Simulation summary

compound & symmetry & system & theory & remark & result \\
\hline
second transition state in the aqueous cleavage of the Si-O bond of Si(CH3)2(OH)-OSi(OH)3 (a cluster model of a low-k organosilicate) by H3PO4 with H3O⁺ & - & 3 further explicit waters, etchant at 1 mol/L, its parts already together, associative path; at this point: Si-O breaks and 2 H transfers & B3LYP-D4/C-PCM & - & Si(central)–O(leaving) bond length 1.912 Å; magnitude of the imaginary frequency ν‡ 537 cm-1 \\
Mn/Rh(111) (single adatom, 3% biaxial tensile strain) & - & - & DFT-PBEsol & - & distance to the closest Rh atom at the transition state for the easiest surface hop 2.36 Å; elevation above the unadsorbed surface's outermost atom at the activated state of the easiest hop 1.82 Å; Bader charge at the transition state for the most favourable hop 0.61 e; absolute Hirshfeld spin moment of the adatom at the saddle point of the easiest hop 4.20 μ_B \\
ordered In0.25Al0.75P & P-43m & iron atom occupying an aluminum lattice site, an ordered alloy & r²SCAN with HSE06 band edges & this method missed its lab check & lowest thermodynamically stable charge state -1 e \\
bare (101) surface of anatase TiO2 & - & C atom (in C4H12HfN2; bonded to 3 H and N; one of 4 alike) of the adsorbed product of the step Hf(NMe2)3* → Hf(NMe2)2* + NMe2* (earlier: Hf(NMe2)4 dissociates at its bond to NMe2), coverage 0.86 per nm² & HSE06 ΔSCF on r²SCAN+rVV10 geometries & not checked against measurements; the product may have lower forms & core-level C 1s binding-energy shift relative to C bonded to 3 H and N in gaseous Hf(NMe2)4, a mean over 8 such atoms -0.38 eV \\
previously adsorbate-free (110) face of InP loaded with 6.1 HCl per square nanometer & - & 1.47 nm² cell & r²SCAN+rVV10 & a rebuilt layer, which a real surface needn't reach; this method missed its lab check on level shifts & vacuum level offset between the modified and unmodified surfaces (modified minus unmodified), referenced to the bulk-like region of the slab 1.59 eV \\
slab of Si0.5Ge0.5(100)-(2×1) with one Cl at each end of every surface dimer & - & one impact of a neutral 50 eV Ar atom, incident at 75° from the normal, on a line that passes 1.85 Å from Cl 1.9 Å above the top and 1.08 Å from Cl 2.0 Å above the top, slab at 0 K, depths below the host's highest atom, negative above it & r²SCAN molecular dynamics & one trajectory, not a mean & instantaneous projectile kinetic energy (t = 25.9 fs) 50.12 eV; instantaneous projectile kinetic energy (t = 30.1 fs) 50.00 eV; instantaneous projectile kinetic energy (t = 68.2 fs) 46.46 eV; instantaneous projectile kinetic energy (t = 84.8 fs) 40.54 eV; instantaneous projectile kinetic energy (t = 104 fs) 43.12 eV; instantaneous projectile kinetic energy (t = 140.4 fs) 42.71 eV \\
Ge(100)-(2×1) passivated with one I per dimer atom (two per dimer) & - & etch step (*Ge)2(*GeI)GeI + HF(g) → (*Ge)2(*GeI)GeF + HI(g) (HF replacing I), 1.28 nm² cell & r²SCAN+rVV10 & not checked against measurements & binding energy of the reactant on the surface before reaction (negative if bound) -0.23 eV; overall reaction energy, separated reactants to separated products 0.47 eV; ΔE_rxn (separated reactants → adsorbed products, before desorption) 0.13 eV; product desorption energy 0.34 eV \\
gas-phase reaction Si(CH3)3(N(CH3)2) + SiCl(OSiH3)3 → SiCl(CH3)3 + Si(OSiH3)3(N(CH3)2) & - & second reactant: a molecular model of a chloride; surface modeled: silica & transition-state theory with Eckart tunneling on PW6B95-D3(BJ)//ωB97X-D3(BJ) & not checked against measurements; part of the path wasn't followed, so the barrier may be higher & log10 k at 100 °C (high-pressure limit, k in cm³ molecule⁻¹ s⁻¹) -30.9; log10 k at 200 °C (high-pressure limit, k in cm³ molecule⁻¹ s⁻¹) -28.2; log10 k at 300 °C (high-pressure limit, k in cm³ molecule⁻¹ s⁻¹) -26.5; log10 k at 400 °C (high-pressure limit, k in cm³ molecule⁻¹ s⁻¹) -25.2 \\
amorphous multicomponent oxide with In, Ga and Zn cations in a mole ratio of 3:1:2 & - & O atom (bonded to 3 In; 3.02 Å from the defect) at interstitial H (charge -1; as H on metal; nearest metals In at 1.8 Å, Zn at 2.0 Å, Ga at 2.7 Å, In at 2.8 Å and Zn at 2.9 Å) & LAK on r²SCAN geometries & such values missed their lab check; a learned potential made the glass; usually not the lowest form at this charge; includes a lasting rearrangement of the glass & ¹⁷O QCC (C_Q) 4.63 MHz \\
β-Si3N4(0001) with 6.0 NH2 and 6.0 NH per nm² & - & reaction N-H* + SiHMe(OEt)2 → N-SiHMe(OEt)* + EtOH (first ligand exchange), 1.50 nm² cell & r²SCAN+rVV10 & this method missed its lab check on barriers; a higher saddle may lie on the way & activation energy Ea measured from the adsorbed state 1.30 eV; ΔETS (vs. separated reactants) 0.58 eV; reverse energy barrier from the product state before desorption 0.73 eV; overall barrier Eb (biggest climb from any state to a downstream state, up to and including desorption) 1.30 eV \\
Nb4N3 & I4/mmm & Zn migration by the vacancy mechanism, on Nb's site, paired with a vacancy of Nb & DFT-r2SCAN & not checked against measurements; activation energies built on it missed their lab check & activation energy for migration within the (001) plane 3.71 eV; upper bound on the barrier to 3D long-range migration, Em 4.33 eV; energy of the highest solute–vacancy exchange transition state above the lowest-energy solute–vacancy pair 1.30 eV \\
a Si vacancy near the interface of HfSiO4 on Si(001) & - & 0.4 Å into the Si from interface 1, the upper (001) face of Si against HfSiO4, at a site bonded to 2 O + 2 Si & TASK & one site in one model; one charge is only metastable; includes a wider rearrangement of the stack; not converged with the cell's size; the same calculation in HSE06 missed its lab check & ε(0/-1) − E_VBM, Si 1.13 eV \\
hydroxylated monoclinic ZrO2(-111) surface (4.5 bridging OH/nm²) & - & N atom (in C6H16HfN2; bonded to 2 C and Hf; accepting an H bond from O) of the adsorbed product of the step O-H* + O-Hf(NEtMe)3* → (O)2Hf(NEtMe)2* + HNEtMe (earlier: Hf(NEtMe)4 binds at O-H and loses NEtMe as HNEtMe), coverage 0.75 per nm² & PBEsol ΔSCF on r²SCAN+rVV10 geometries & not checked against measurements; the product may have lower forms & N 1s BE shift with respect to N attached to 2 C and one Hf in gas-phase tetrakis(ethylmethylamino)hafnium -0.50 eV \\
GeCl4 + GeH4 → GeHCl3 + GeH3Cl (gas-phase ligand exchange) & - & - & r²SCAN-D4//ωB97X-D3(BJ) & not checked against measurements & enthalpy change from reactants to products at 298 K -4.6 kJ mol⁻¹ \\
bare monoclinic HfO2(001) & - & surface O atom (bonded to H and 2 Hf; 0.1 Å above the adsorbate-free surface's top heavy atom) beside reacted H2O2 (split into HO2 (on Hf) and H (on O)), coverage 0.95 per nm² & r²SCAN+rVV10 & the surface is metastable, as it has a lower form; other products may be lower & d_O-H 0.97 Å; smallest bond length d(O–Hf) 2.09 Å; longest O-Hf bond distance 2.15 Å \\
bond scission in Mo(NH2)I4* to give MoI4* and NH2* on a β-Mo2N(001) slab terminated by Mo and N atoms & - & - & harmonic transition-state theory on rev-vdW-DF2 & this method missed its lab check on barriers; close to its periodic image, so may depend on the cell's size; only an estimate, as no saddle converged; a reactant or product has no intact minimum; further bonds break past the saddle & log10 of the forward rate coefficient in s⁻¹ at 200 °C 6.0; log10 of the forward rate coefficient in s⁻¹ at 300 °C 7.3; log10 of the forward rate coefficient in s⁻¹ at 400 °C 8.3 \\